DFT results

| Crystal | Space group | Method | Result |
|---|---|---|---|
| Ga$_{2}$Ag | No. 164 | r2SCAN | N(E$_{F}$) 0.26 per eV per atom |
| MnNi3 | P63/mmc | r2SCAN | bulk modulus K 184 GPa |
| Ga$_{2}$Sr$_{3}$Ge$_{4}$ | No. 12 | r2SCAN | N(E$_{F}$) 0.41 per eV per atom |
| Ag5HgCl12 | P-1 | r2SCAN+rVV10 | m$_{e}$* 24.00 m0 |